Relaxed structures from a DFT study of Co on Si's site in GeSi3 (P-4m2)

They can include metastable forms and reference structures, such as a clean host or a free molecule. Learned potentials proposed many of the starting structures, and made any amorphous part.

A periodic cell (CoGe12Si35, charge +1, net moment 2 μB), relaxed in DD-RSH-CAM:
48
Lattice="-3.8855 -7.7711 -5.4926 3.8855 -7.7711 5.4926 -7.7711 3.8855 5.4926" pbc="T T T"
Si -5.912 -5.827 -2.79
Si -1.944 -11.669 -1.412
Si -1.937 -7.898 -1.365
Si -5.833 -7.764 -1.434
Si -5.85 -3.89 -1.425
Si -1.945 -3.771 -1.357
Ge -0.017 -11.676 -0.012
Ge -3.895 -7.776 -0.027
Ge -7.761 -3.857 0.009
Ge -3.904 -3.885 -0.023
Si -0.091 -13.601 1.448
Si -3.9 -9.726 1.408
Si -0.026 -9.737 1.399
Si -7.734 -5.831 1.391
Si -3.887 -5.834 1.395
Si -0.002 -5.828 1.385
Si -3.83 -1.931 1.407
Si 0.027 -1.918 1.391
Si -7.669 -1.934 1.454
Si -5.829 -9.71 2.749
Si -1.958 -9.703 2.734
Si -9.685 -5.853 2.689
Si -1.938 -5.823 2.714
Co -9.715 -1.94 2.741
Si -5.745 -1.946 2.736
Si -1.897 -1.944 2.724
Si -5.815 -5.842 2.75
Si -5.828 -11.643 4.108
Si -5.823 -7.783 4.113
Si -1.95 -7.755 4.072
Si 1.93 -7.755 4.085
Si -5.807 -3.893 4.079
Si -1.942 -3.889 4.067
Si -5.809 0.005 4.078
Ge -3.867 -7.786 5.501
Ge -0.012 -7.769 5.476
Ge 3.87 -7.748 5.475
Ge -7.76 -3.893 5.466
Ge -3.875 -3.886 5.482
Ge -0.006 -3.879 5.467
Ge -7.753 0.009 5.463
Ge -3.87 -0.005 5.477
Si -3.901 -5.827 6.895
Si -0.072 -5.821 6.892
Si -3.878 -1.946 6.897
Si -5.853 -5.804 8.196
Si -1.984 -5.816 8.244
Si -5.83 -1.941 8.202

A periodic cell (CoGe12Si35, net moment 1 μB), relaxed in DD-RSH-CAM:
48
Lattice="-3.8855 -7.7711 -5.4926 3.8855 -7.7711 5.4926 -7.7711 3.8855 5.4926" pbc="T T T"
Si -5.909 -5.828 -2.781
Si -1.95 -11.665 -1.418
Si -1.938 -7.864 -1.373
Si -5.83 -7.761 -1.429
Si -5.842 -3.893 -1.423
Si -1.941 -3.806 -1.367
Ge -0.025 -11.672 -0.001
Ge -7.757 -7.774 -0.001
Ge -3.893 -7.782 -0.01
Ge -7.758 -3.858 0.018
Ge -3.896 -3.877 -0.007
Si -0.092 -13.599 1.433
Si -3.902 -9.721 1.413
Si -0.019 -9.735 1.402
Si -7.74 -5.826 1.391
Si -3.888 -5.832 1.387
Si -0.007 -5.831 1.382
Si -7.669 -1.938 1.45
Si -3.829 -1.935 1.413
Si 0.029 -1.92 1.394
Si -1.956 -9.703 2.749
Si 1.918 -9.7 2.731
Si -9.687 -5.844 2.715
Si -1.943 -5.823 2.723
Co -9.717 -1.944 2.739
Si -1.895 -1.945 2.743
Si -5.829 -9.709 2.772
Si -5.816 -5.837 2.756
Si -5.747 -1.946 2.75
Si -5.834 -11.645 4.116
Si -5.825 -7.774 4.118
Si -1.948 -7.754 4.076
Si 1.923 -7.757 4.078
Si -5.809 -3.893 4.087
Si -1.941 -3.891 4.075
Si -5.814 0.001 4.086
Ge -3.869 -7.786 5.516
Ge -0.013 -7.772 5.493
Ge 3.86 -7.752 5.489
Ge -7.767 -3.902 5.482
Ge -3.875 -3.887 5.499
Ge -0.007 -3.879 5.487
Ge -7.761 0.014 5.484
Si -3.904 -5.83 6.9
Si -0.073 -5.823 6.894
Si -3.874 -1.942 6.9
Si -5.834 -1.94 8.212
Si -1.985 -5.818 8.261

A periodic cell (CoGe12Si35, charge -1), relaxed in DD-RSH-CAM with forces of up to 0.13 eV/Å left:
48
Lattice="-3.8855 -7.7711 -5.4926 3.8855 -7.7711 5.4926 -7.7711 3.8855 5.4926" pbc="T T T"
Ge -3.914 -7.725 -5.437
Si -5.999 -5.817 -2.698
Si -1.944 -7.547 -1.597
Si -1.962 -4.118 -1.596
Si -1.94 -11.642 -1.403
Si -5.837 -7.779 -1.406
Si -5.866 -3.858 -1.383
Ge -3.832 -7.733 -0.068
Ge -0.058 -7.748 -0.079
Ge -3.839 -3.927 -0.072
Ge -7.756 -7.77 0.039
Ge -0.026 -11.698 0.06
Ge -7.763 -3.825 0.102
Si -3.784 -1.975 1.347
Si -3.894 -9.679 1.369
Si -0.028 -9.692 1.362
Si -7.735 -5.823 1.438
Si -3.891 -5.832 1.401
Si -0.005 -5.834 1.38
Si 0.04 -1.967 1.352
Si -0.144 -13.598 1.595
Si -7.632 -1.927 1.617
Co -9.717 -1.937 2.416
Si 1.897 -9.774 2.742
Si -1.96 -9.706 2.729
Si -9.698 -5.774 2.735
Si -1.941 -5.83 2.744
Si 1.924 -5.833 2.746
Si -1.884 -1.941 2.717
Si -5.815 -9.703 2.766
Si -5.802 -5.847 2.8
Si -5.637 -1.956 2.766
Si -1.959 -7.777 4.087
Si 1.935 -7.792 4.09
Si -5.797 -3.885 4.111
Si -1.941 -3.879 4.07
Si -5.8 -0.011 4.104
Si -5.825 -11.62 4.155
Si -5.822 -7.796 4.159
Ge -7.831 -0.035 5.405
Ge -0.011 -7.766 5.497
Ge -3.864 -3.894 5.527
Ge -0.009 -3.88 5.496
Ge -3.86 -7.81 5.577
Si -3.91 -5.832 6.936
Si -0.099 -5.821 6.907
Si -3.885 -1.945 6.926
Si -1.991 -5.809 8.301

A periodic cell (CoGe12Si35, charge -3, net moment 2 μB), relaxed in DD-RSH-CAM:
48
Lattice="-3.8855 -7.7711 -5.4926 3.8855 -7.7711 5.4926 -7.7711 3.8855 5.4926" pbc="T T T"
Si -5.84 -5.84 -2.803
Si -1.924 -9.677 -2.678
Si -1.937 -7.672 -1.471
Si -1.93 -3.987 -1.464
Si -1.948 -11.651 -1.437
Si -5.802 -7.752 -1.403
Si -5.804 -3.92 -1.426
Ge -3.886 -11.661 0.011
Ge -0.045 -11.695 0.012
Ge -7.765 -7.752 0.001
Ge -3.829 -7.8 -0.005
Ge -0.054 -7.805 -0.005
Ge -3.835 -3.853 -0.011
Ge -7.722 -3.85 0.009
Ge -0.051 -3.83 0.007
Si -0.016 -13.624 1.412
Si -3.908 -9.717 1.428
Si 0.008 -9.737 1.408
Si -7.772 -5.808 1.417
Si -3.885 -5.824 1.376
Si 0.011 -5.818 1.354
Si -7.739 -1.936 1.44
Si -3.858 -1.943 1.443
Si 0.056 -1.916 1.427
Co -9.713 -1.941 2.62
Si -1.924 -5.817 2.714
Si 1.925 -5.827 2.736
Si -5.802 -1.92 2.74
Si 1.903 -9.756 2.813
Si -5.837 -9.722 2.786
Si -1.942 -9.724 2.752
Si -5.814 -5.829 2.755
Si -1.9 -1.925 2.753
Si 1.927 -7.782 4.049
Si -5.836 -11.668 4.126
Si -5.831 -7.765 4.122
Si -1.938 -7.748 4.063
Si -5.851 -3.873 4.09
Si -1.942 -3.885 4.082
Si -5.856 0.007 4.107
Ge -3.847 -7.795 5.508
Ge -0.001 -7.779 5.502
Ge 3.837 -7.758 5.493
Ge -3.899 -3.894 5.503
Si -3.942 -5.842 6.917
Si -0.051 -5.837 6.915
Si -3.882 -1.936 6.9
Si -1.991 -5.824 8.251

A periodic cell (CoGe12Si35, charge -3, net moment 2 μB), relaxed in DD-RSH-CAM:
48
Lattice="-3.8855 -7.7711 -5.4926 3.8855 -7.7711 5.4926 -7.7711 3.8855 5.4926" pbc="T T T"
Si -5.839 -5.839 -2.811
Si -1.921 -9.715 -2.71
Co -1.942 -5.827 -2.734
Si -1.951 -11.666 -1.452
Si -5.811 -7.755 -1.43
Si -1.938 -7.808 -1.387
Si -5.815 -3.92 -1.439
Si -1.924 -3.848 -1.387
Ge -3.874 -11.663 0.014
Ge -0.033 -11.671 -0.011
Ge -7.752 -7.762 -0.002
Ge -3.87 -7.811 0.014
Ge -0.017 -7.813 0.029
Ge -7.734 -3.871 -0.002
Ge -3.866 -3.847 0.011
Ge -0.003 -3.832 0.032
Si -0.02 -13.615 1.375
Si -3.919 -9.726 1.44
Si 0.005 -9.739 1.424
Si -7.771 -5.815 1.41
Si -3.887 -5.834 1.378
Si 0.001 -5.826 1.37
Si -7.737 -1.938 1.401
Si -3.871 -1.927 1.447
Si 0.043 -1.91 1.429
Si -1.94 -9.721 2.748
Si -5.814 -5.828 2.747
Si -1.928 -5.819 2.714
Si -5.808 -1.919 2.736
Si -1.905 -1.931 2.75
Si -5.848 -9.721 2.789
Si 1.925 -9.712 2.781
Si 1.911 -7.759 4.026
Si -5.85 -11.672 4.117
Si -5.823 -7.763 4.098
Si -1.928 -7.75 4.05
Si -5.855 -3.874 4.073
Si -1.939 -3.885 4.076
Si -5.837 0.009 4.093
Ge -3.841 -7.775 5.493
Ge 0.004 -7.779 5.498
Ge 3.821 -7.771 5.476
Ge -3.894 -3.883 5.491
Si -3.925 -5.831 6.902
Si -0.052 -5.845 6.911
Si -3.889 -1.937 6.904
Si -1.98 -5.827 8.247
Si -5.84 -1.937 8.212

A periodic cell (CoGe12Si35, charge -1, net moment 2 μB), relaxed in DD-RSH-CAM:
48
Lattice="-3.8855 -7.7711 -5.4926 3.8855 -7.7711 5.4926 -7.7711 3.8855 5.4926" pbc="T T T"
Si -5.847 -5.84 -2.81
Si -1.951 -11.638 -1.434
Si -5.82 -7.751 -1.415
Si -5.817 -3.916 -1.441
Si -1.941 -7.786 -1.326
Si -1.942 -3.861 -1.316
Ge -3.886 -11.653 -0.001
Ge -0.036 -11.674 -0.019
Ge -7.771 -7.76 -0.007
Ge -3.892 -7.792 0.027
Ge 0.006 -7.794 0.026
Ge -7.734 -3.863 -0.02
Ge -3.899 -3.862 0.024
Ge 0.013 -3.847 0.025
Si -0.038 -13.61 1.378
Si -3.906 -9.73 1.431
Si 0.002 -9.749 1.404
Si -7.76 -5.806 1.392
Si -3.895 -5.827 1.407
Si 0.012 -5.821 1.39
Si -7.729 -1.938 1.394
Si -3.862 -1.927 1.443
Si 0.032 -1.904 1.421
Si -1.94 -9.718 2.743
Si -1.931 -5.815 2.724
Co -9.717 -1.938 2.738
Si -5.811 -1.931 2.727
Si 1.928 -9.76 2.752
Si -5.842 -9.722 2.77
Si -9.693 -5.782 2.753
Si -5.831 -5.83 2.758
Si -1.908 -1.934 2.756
Si -5.832 -11.668 4.102
Si -5.83 -7.773 4.103
Si -1.934 -7.753 4.056
Si 1.933 -7.792 4.06
Si -5.837 -3.876 4.08
Si -1.943 -3.886 4.084
Si -5.837 0.005 4.081
Ge -3.852 -7.789 5.477
Ge -0.003 -7.782 5.488
Ge 3.855 -7.769 5.469
Ge -3.895 -3.889 5.494
Si -3.91 -5.847 6.887
Si -0.04 -5.834 6.895
Si -3.885 -1.939 6.892
Si -1.976 -5.826 8.234
Si -5.833 -1.94 8.231

A periodic cell (CoGe12Si35, charge -2, net moment 1 μB), relaxed in DD-RSH-CAM with forces of up to 0.11 eV/Å left:
48
Lattice="-3.8855 -7.7711 -5.4926 3.8855 -7.7711 5.4926 -7.7711 3.8855 5.4926" pbc="T T T"
Si -5.863 -5.843 -2.799
Si -1.924 -9.617 -2.716
Si -1.952 -11.617 -1.438
Si -5.814 -7.753 -1.404
Si -1.943 -7.618 -1.4
Si -1.939 -4.043 -1.399
Si -5.809 -3.918 -1.432
Ge -3.885 -11.655 0.006
Ge -0.047 -11.686 -0.004
Ge -3.859 -7.783 0.013
Ge -0.029 -7.787 0.013
Ge -7.77 -7.749 0.005
Ge -3.861 -3.874 0.007
Ge -0.022 -3.854 0.01
Ge -7.723 -3.845 -0.001
Si -0.054 -13.615 1.403
Si -3.903 -9.72 1.426
Si 0.002 -9.745 1.397
Si -7.762 -5.795 1.409
Si -3.902 -5.827 1.411
Si 0.02 -5.82 1.388
Si -7.723 -1.93 1.435
Si -3.843 -1.939 1.435
Si 0.045 -1.91 1.412
Co -9.726 -1.945 2.597
Si -1.938 -9.723 2.744
Si -1.929 -5.815 2.724
Si 1.936 -5.826 2.749
Si -5.787 -1.927 2.729
Si 1.915 -9.817 2.775
Si -5.836 -9.718 2.777
Si -5.829 -5.826 2.775
Si -1.897 -1.932 2.754
Si -5.828 -11.665 4.116
Si -5.831 -7.771 4.121
Si -1.933 -7.754 4.058
Si 1.935 -7.817 4.053
Si -5.845 -3.866 4.094
Si -1.944 -3.886 4.088
Si -5.842 0.002 4.095
Ge -3.843 -7.796 5.492
Ge 0.002 -7.783 5.492
Ge 3.847 -7.76 5.479
Ge -3.899 -3.89 5.506
Si -3.926 -5.852 6.902
Si -0.053 -5.837 6.903
Si -3.885 -1.934 6.9
Si -1.987 -5.827 8.246

A periodic cell (CoGe12Si35, charge -2, net moment 3 μB), relaxed in DD-RSH-CAM:
48
Lattice="-3.8855 -7.7711 -5.4926 3.8855 -7.7711 5.4926 -7.7711 3.8855 5.4926" pbc="T T T"
Si -5.833 -5.836 -2.797
Si -1.927 -9.706 -2.707
Co -1.941 -5.826 -2.741
Si -1.95 -11.659 -1.439
Si -5.813 -7.757 -1.41
Si -1.939 -7.796 -1.388
Si -5.811 -3.911 -1.429
Si -1.932 -3.858 -1.386
Ge -0.037 -11.68 -0.006
Ge -7.771 -7.754 -0.007
Ge -3.867 -7.799 0.016
Ge -0.017 -7.805 0.014
Ge -7.734 -3.869 -0.006
Ge -3.869 -3.854 0.01
Ge -0.015 -3.83 0.022
Si -0.018 -13.616 1.381
Si -3.916 -9.725 1.425
Si 0.007 -9.739 1.41
Si -7.767 -5.814 1.408
Si -3.874 -5.825 1.388
Si 0.009 -5.817 1.366
Si -7.738 -1.939 1.394
Si -3.871 -1.935 1.435
Si 0.039 -1.913 1.429
Si -1.947 -9.721 2.744
Si -5.814 -5.832 2.747
Si -1.92 -5.817 2.727
Si 1.929 -5.828 2.736
Si -5.816 -1.924 2.732
Si -5.848 -9.728 2.773
Si 1.921 -9.723 2.78
Si -1.913 -1.929 2.752
Si -5.838 -11.667 4.113
Si -5.833 -7.771 4.101
Si -1.937 -7.755 4.062
Si 1.93 -7.774 4.05
Si -5.843 -3.876 4.077
Si -1.942 -3.881 4.082
Si -5.85 0.007 4.089
Ge -3.857 -7.782 5.489
Ge -0.001 -7.775 5.493
Ge 3.844 -7.767 5.483
Ge -3.896 -3.892 5.494
Ge 0.002 -3.891 5.498
Si -3.918 -5.839 6.902
Si -0.032 -5.836 6.905
Si -3.889 -1.937 6.887
Si -1.973 -5.821 8.243

A periodic cell (CoGe12Si35, charge +1), relaxed in DD-RSH-CAM:
48
Lattice="-3.8855 -7.7711 -5.4926 3.8855 -7.7711 5.4926 -7.7711 3.8855 5.4926" pbc="T T T"
Si -5.852 -5.83 -2.744
Co -1.939 -5.828 -2.736
Si -1.948 -11.658 -1.412
Si -1.943 -7.872 -1.363
Si -5.83 -7.777 -1.422
Si -5.828 -3.877 -1.417
Si -1.944 -3.79 -1.362
Ge -3.883 -11.653 -0.001
Ge -3.901 -7.771 -0.004
Ge -7.778 -3.9 -0.013
Ge -3.898 -3.884 0.003
Si -0.091 -13.601 1.34
Si -7.672 -1.939 1.344
Si -3.896 -9.716 1.403
Si -0.013 -9.717 1.409
Si -7.756 -5.837 1.393
Si -3.873 -5.83 1.401
Si 0.01 -5.823 1.398
Si -3.878 -1.938 1.41
Si 0.001 -1.934 1.407
Si -5.838 -9.719 2.736
Si -1.958 -9.702 2.744
Si -9.703 -5.843 2.71
Si -5.818 -5.831 2.735
Si -1.929 -5.814 2.734
Si -1.933 -1.949 2.742
Si -5.808 -1.941 2.773
Si -5.829 -11.655 4.073
Si -5.825 -7.777 4.066
Si -1.94 -7.755 4.071
Si 1.93 -7.765 4.084
Si -5.82 -3.899 4.083
Si -1.938 -3.885 4.084
Si -5.822 0.017 4.081
Ge -3.89 -7.752 5.474
Ge -0.007 -7.778 5.491
Ge -7.765 -7.745 5.469
Ge -7.763 -3.886 5.49
Ge -3.88 -3.888 5.488
Ge -7.757 0.007 5.487
Ge -3.878 -0.002 5.481
Si -3.888 -5.826 6.888
Si -0.02 -5.831 6.885
Si -3.887 -1.943 6.882
Si -5.836 -5.811 8.212
Si -1.952 -5.823 8.229
Si -5.82 -1.941 8.228
Ge -3.882 -3.912 10.959

A periodic cell (CoGe12Si35, charge -2, atomic moments summing to 2 μB), relaxed in r2SCAN:
48
Lattice="-3.8855 -7.7711 -5.4926 3.8855 -7.7711 5.4926 -7.7711 3.8855 5.4926" pbc="T T T"
Si -5.795 -5.83 -2.78
Si -1.941 -9.696 -2.722
Co -1.94 -5.823 -2.721
Si -1.941 -7.692 -1.478
Si -1.938 -3.96 -1.472
Si -1.937 -11.654 -1.409
Si -5.815 -7.759 -1.409
Si -5.822 -3.898 -1.409
Ge -0.015 -15.513 0.021
Ge -0.011 -11.694 0.024
Ge -7.771 -7.759 -0.008
Ge -3.85 -7.782 -0.015
Ge -0.038 -7.79 -0.016
Ge -7.754 -3.851 0.019
Ge -3.852 -3.873 -0.018
Ge -0.036 -3.858 -0.013
Si -3.897 -9.715 1.406
Si 0.006 -9.727 1.398
Si -7.776 -5.817 1.402
Si -3.882 -5.825 1.384
Si 0.006 -5.824 1.37
Si -3.894 -1.943 1.41
Si 0.017 -1.929 1.404
Si 0.114 -13.609 1.483
Si -7.877 -1.942 1.483
Si -1.941 -9.721 2.745
Si -5.822 -5.828 2.746
Si -1.931 -5.824 2.735
Si 1.934 -5.826 2.74
Si -5.854 -1.934 2.72
Si -1.937 -1.931 2.741
Si -5.834 -9.719 2.763
Si 1.932 -9.73 2.77
Si -5.831 -11.662 4.11
Si -5.831 -7.767 4.103
Si -1.949 -7.767 4.079
Si 1.945 -7.774 4.081
Si -5.845 -3.874 4.081
Si -1.945 -3.881 4.081
Si -5.845 -0.005 4.087
Ge -3.876 -7.802 5.515
Ge -0.002 -7.771 5.493
Ge -3.896 -3.89 5.492
Ge -0.001 -3.891 5.497
Si -3.903 -5.837 6.897
Si -0.001 -5.834 6.907
Si -3.886 -1.938 6.888
Si -1.953 -5.825 8.245
